First-principles data

When Fe1 Se3 Th1 in Cmcm is calculated with GGA-PBEsol, the calculated density is 8.915 g cm⁻³, the ⟨d_NN⟩ is 2.547 Å, the cell length a is 3.921 Å, the b-axis length is 10.83 Å, the cell length c is 9.210 Å and the mean bond length between the Fe site and its 6 nearest neighbours is 2.446 Å. When Ir1 Nb3 in Pm-3n (+2.4% biaxial strain in the (001) plane) is calculated with LDA (remark: doubtful: the k-mesh, or the interpolation on it, may be too coarse), the DOS near E_F (about ±0.2 eV) is 0.701 states/eV per atom. When Al2 As1 In2 N5 in R3m is calculated with PBE+D3, the calculated band gap E_g is 0.00 eV. Measurements on CsCdF3 (Pm-3m) find a bulk modulus of 63.31 GPa (cubic perovskite, 298 K, adiabatic, from single-crystal elastic constants, ultrasonic pulse). When cubic perovskite CsCdF3 in Pm-3m is calculated with PET-OMat-S (machine-learned potential), the K_0 is 53 GPa.